Compound & System & Functional & Remark & C_Q(¹⁷O) [MHz] \\
\hline
low-density a-InGaZnO$_{4}$ model with ρ = 5.53 g·cm⁻³ & O atom (bonded to 1 In and 2 Ga; 3.13 Å from the defect) at an O vacancy (charge 0; the missing O was bonded to 3 In; nearest metals In at 1.8 Å, In at 2.3 Å, In at 2.3 Å, Ga at 3.6 Å and Zn at 3.6 Å) & HSE06 on r²SCAN geometries & such values missed their lab check; a learned potential made the glass & 4.57 \\